First-principles data

When PtPdTe4 (space group #10) is calculated with r2SCAN+rVV10, the d_NN(Pt–Te) is 2.69 Å and the d_NN(Pd–Te) is 2.70 Å.
We ran r2SCAN+rVV10 on perovskite BaZrS3 (space group Pnma) and found that its d_NN(Zr–S) is 2.54 Å and its d_NN(Ba–S) is 3.15 Å.
We ran r²SCAN on Ni2Co3O8 (space group C2/m) and found that its d_NN(Co–O) is 1.82 Å and its d_NN(Ni–O) is 1.88 Å.
When KFr2I3 (space group #164) is calculated with r2SCAN+rVV10, the d_NN(K–I) is 3.57 Å and the d_NN(Fr–I) is 3.88 Å.
When corundum-type Ta2Mg4O9 is calculated with r²SCAN, the d_NN(Ta–O) is 1.90 Å and the d_NN(Mg–O) is 2.02 Å.
We ran r2SCAN+rVV10 on SeOF (space group P1) and found that its d_NN(Se–O) is 1.66 Å and its d_NN(Se–F) is 1.78 Å.
We ran r²SCAN on Ga3AlN4 (space group Cm) and found that its d_NN(Al–N) is 1.89 Å and its d_NN(Ga–N) is 1.93 Å.
When NiSr3 (space group #63) is calculated with r2SCAN+rVV10, the d_NN(Sr–Ni) is 2.99 Å.
We ran r2SCAN+rVV10 on ScSbSe3 (space group #11) and found that its d_NN(Sb–Se) is 2.64 Å and its d_NN(Sc–Se) is 2.70 Å.
When Fe2GeO4 (space group #88) is calculated with r2SCAN+U, the d_NN(Ge–O) is 1.78 Å and the d_NN(Fe–O) is 2.11 Å.
When Ti3Se4 (space group #12) is calculated with r²SCAN, the d_NN(Ti–Se) is 2.53 Å.
We ran r²SCAN on GaIn7O12 (space group #15) and found that its d_NN(Ga–O) is 2.01 Å and its d_NN(In–O) is 2.11 Å.